Computed values

## Ag<sub>2</sub>NiO<sub>2</sub> [R-3m, No. 166]
GGA-PBE results
N(E) within ~0.2 eV of E<sub>F</sub>: 0.513 states/eV per atom
spin polarization P close to the Fermi level: 62.60 %
largest local magnetic moment (spin contribution): 0.515 Bohr magnetons

## SnSi<sub>2</sub> [Fm-3m, No. 225]
PW91 results
N(E) within ~0.2 eV of E<sub>F</sub>: 0.614 states/eV per atom
avg. Fermi velocity v<sub>F</sub>: 10.48 10⁵ m/s

## Hf<sub>2</sub>VWMn<sub>4</sub> [R-3m, No. 166], on the lattice of Ti2VWMn4
r²SCAN results
N(E) within ~0.2 eV of E<sub>F</sub>: 0.508 states/eV per atom

## TiCrC2 [R-3m]
r²SCAN results
N(E) within ~0.2 eV of E<sub>F</sub>: 0.447 states/eV per atom
avg. Fermi velocity v<sub>F</sub>: 3.109 10⁵ m/s